Simulation summary

With HSE, we obtain for a random mixed crystal of AgInxAl1−xO2 (x = 0.733) (space group R-3m) a calculated E_g (with SOC) of 1.87 eV, a lowest direct bandgap E_g^dir at the computed k-points of 2.95 eV and a calculated bowing constant of the band gap of 0.26 eV.

Calculations on a random mixed crystal of ZnIn2SeTe3 (space group I-4) with r2SCAN+rVV10 yield a ΔE_f of -0.53 eV per atom.

Calculations on an interstitial hydrogen atom in V2WO8 (space group Cm) with HSE (remark: further charges may be stable) yield an E(+1/0) - E_VBM of 2.30 eV and a donor ionization energy (+1/0) of 0.36 eV.

Calculations on Mn on Sn's site in BiSnSbO6 (space group P-31c) with r2SCAN with HSE06 band edges (remark: further charges may be stable) yield a PL FWHM (300 K, hole capture, initial charge -1) of 0.64 eV.

Calculations on the (010) surface of Na3HoCl6 (space group P21/c) (ending in Cl over Cl) with r2SCAN+rVV10 yield a perpendicular relaxation of the outermost chlorine atoms away from the slab's central plane of -0.18 angstrom.

Calculations on antisite phosphorus on the indium sublattice paired with nitrogen replacing phosphorus in zincblende InP (space group F-43m) with r²SCAN yield a metastable E(+2/+1) - E_VBM of 0.52 eV and a metastable E(+1/0) - E_VBM of 0.26 eV.

With r2SCAN+rVV10, we obtain for the (011) surface plane of BaAu2GeSe4 (space group I222) (terminated by half a layer of Ba, with Se beneath, from the bulk band edges) an ionization energy of 3.68 eV.

Calculations on the (001) surface plane of Ba3LaB24 (space group P4/mmm) (terminated by half a layer of Ba, with B, 4 B, B, Ba, B, 4 B, B and Ba beneath and, on the other side, terminated by half a layer of Ba, with B, 4 B, B and La beneath) with r²SCAN yield an averaged surface energy E_surf of 2.48 J m-2 and an isotropic part of the mean tensile surface stress of 1.1 N/m.